Computed values

| Crystal | Space group | Functional | Result |
|---|---|---|---|
| tetragonal La2NiAgC | No. 123 | r²SCAN | plasma frequency 4.14 eV; rms Fermi velocity 4.10 ×10⁵ m/s; resistivity times mean free path 12.6 ×10⁻¹⁶ Ω m²; lowest plasma frequency 3.45 eV; highest plasma frequency 5.26 eV; resistivity times mean free path along best axis 7.88 ×10⁻¹⁶ Ω m² |
| triclinic Hg2(H2S)(SH) | No. 1 | r²SCAN+rVV10 | plasma frequency 2.85 eV; rms Fermi velocity 9.44 ×10⁵ m/s; resistivity times mean free path 57.0 ×10⁻¹⁶ Ω m²; lowest plasma frequency 0.43 eV; highest plasma frequency 4.88 eV; resistivity times mean free path along best axis 19.5 ×10⁻¹⁶ Ω m² |
| orthorhombic ScMgZn3 | No. 63 | r²SCAN | mean Bader basin volume (Sc) 11.9 Å³; mean Bader basin volume (Mg) 7.3 Å³; mean Bader basin volume (Zn) 22.5 Å³ |
| monoclinic Sr2BiInO6 | No. 14 | r²SCAN | elastic constant (C44) 75.6 GPa; elastic constant (C55) 63.7 GPa; elastic constant (C66) 64.8 GPa; elastic constant (C15) 1.4 GPa; elastic constant (C25) -0.9 GPa; elastic constant (C35) 1.3 GPa |